crystal, symmetry, system, method, result
K₄SnSi₇As₁₂, C2/c, temperature: 300, Boltzmann equation in r²SCAN, "mean lattice thermal conductivity at 300 K by the Boltzmann equation in r2SCAN 0.91 W/(m K); lattice thermal conductivity in its worst direction at 300 K by the Boltzmann equation in r2SCAN 0.41 W/(m K); ratio of the best direction's lattice thermal conductivity to the worst's at 300 K by the Boltzmann equation in r2SCAN 2.86; mean width of the phonons, as a share of their frequency, in r2SCAN at 300 K 2.9 %; share of the lattice thermal conductivity that is tunnelling between modes in r2SCAN at 300 K 28 %"
Ga₅Sb₄P, I-4, temperature: 300, Boltzmann equation in r²SCAN, "mean lattice thermal conductivity at 300 K by the Boltzmann equation in r2SCAN 18.52 W/(m K); lattice thermal conductivity in its worst direction at 300 K by the Boltzmann equation in r2SCAN 18.36 W/(m K); ratio of the best direction's lattice thermal conductivity to the worst's at 300 K by the Boltzmann equation in r2SCAN 1.01; mean width of the phonons, as a share of their frequency, at 300 K by the Boltzmann equation in r2SCAN 0.44 %; share of the lattice thermal conductivity that is tunnelling between modes at 300 K by the Boltzmann equation in r2SCAN 0.33 %"
ZnBeSe2, P-4m2, temperature: 300, Boltzmann equation in r²SCAN, "mean lattice thermal conductivity at 300 K by the Boltzmann equation in r2SCAN 22.36 W/(m K); lattice thermal conductivity in r2SCAN at 300 K in the worst direction 18.1 W/(m K); ratio of the best direction's lattice thermal conductivity to the worst's at 300 K by the Boltzmann equation in r2SCAN 1.35; mean width of the phonons, as a share of their frequency, at 300 K by the Boltzmann equation in r2SCAN 0.58 %; share of the lattice thermal conductivity that is tunnelling between modes at 300 K by the Boltzmann equation in r2SCAN 0.23 %"
KInSb₃P, Pnma, temperature: 300, Boltzmann equation in r²SCAN, "mean lattice thermal conductivity at 300 K by the Boltzmann equation in r2SCAN 1.56 W/(m K); lattice thermal conductivity in its worst direction at 300 K by the Boltzmann equation in r2SCAN 0.70 W/(m K); ratio of the best direction's lattice thermal conductivity to the worst's at 300 K by the Boltzmann equation in r2SCAN 4.52; mean width of the phonons, as a share of their frequency, at 300 K by the Boltzmann equation in r2SCAN 1.61 %; share of the lattice thermal conductivity that is tunnelling between modes at 300 K by the Boltzmann equation in r2SCAN 5.13 %"
PbDyBi3Si3O13, P63, temperature: 300, Boltzmann equation in r²SCAN, "mean lattice thermal conductivity at 300 K by the Boltzmann equation in r2SCAN 0.93 W/(m K); lattice thermal conductivity in its worst direction at 300 K by the Boltzmann equation in r2SCAN 0.93 W/(m K); ratio of the best direction's lattice thermal conductivity to the worst's at 300 K by the Boltzmann equation in r2SCAN 1.02; mean width of the phonons, as a share of their frequency, in r2SCAN at 300 K 5.9 %; share of the lattice thermal conductivity that is tunnelling between modes in r2SCAN at 300 K 59 %"
zinc-blende SnSi, -, temperature: 300, Boltzmann equation in r²SCAN, "mean lattice thermal conductivity at 300 K by the Boltzmann equation in r2SCAN 81.52 W/(m K); lattice thermal conductivity in its worst direction at 300 K by the Boltzmann equation in r2SCAN 81.52 W/(m K); ratio of the best direction's lattice thermal conductivity to the worst's at 300 K by the Boltzmann equation in r2SCAN 1.00; mean width of the phonons, as a share of their frequency, at 300 K by the Boltzmann equation in r2SCAN 0.13 %; share of the lattice thermal conductivity that is tunnelling between modes at 300 K by the Boltzmann equation in r2SCAN 0.31 %"
Sc₂Pt₂BiSb, P-4m2, "temperature: 300, grain: 50", Boltzmann equation in r²SCAN, "mean lattice thermal conductivity at 300 K by the Boltzmann equation in r2SCAN 10.18 W/(m K); lattice thermal conductivity in its worst direction at 300 K by the Boltzmann equation in r2SCAN 9.57 W/(m K); ratio of the best direction's lattice thermal conductivity to the worst's at 300 K by the Boltzmann equation in r2SCAN 1.10; mean width of the phonons, as a share of their frequency, at 300 K by the Boltzmann equation in r2SCAN 0.57 %; share of the lattice thermal conductivity that is tunnelling between modes at 300 K by the Boltzmann equation in r2SCAN 0.46 %; mean lattice thermal conductivity in r2SCAN at 300 K in grains of 50 nm 4 W/(m K)"
PtGeO₄, P2/m, temperature: 300, Boltzmann equation in r²SCAN, "mean lattice thermal conductivity at 300 K by the Boltzmann equation in r2SCAN 31.85 W/(m K); lattice thermal conductivity in its worst direction at 300 K by the Boltzmann equation in r2SCAN 23.31 W/(m K); ratio of the best direction's lattice thermal conductivity to the worst's at 300 K by the Boltzmann equation in r2SCAN 1.96; mean width of the phonons, as a share of their frequency, at 300 K by the Boltzmann equation in r2SCAN 1.09 %; share of the lattice thermal conductivity that is tunnelling between modes at 300 K by the Boltzmann equation in r2SCAN 0.71 %"